Computed values

rhombohedral Y2Mn3Se3Br6 (space group R3c) by r2SCAN meta-GGA → shear modulus 6 GPa, Young's modulus 16 GPa
rhombohedral P3O6F3 (space group R3m) by r2SCAN+rVV10 → shear modulus 7 GPa, Young's modulus 18 GPa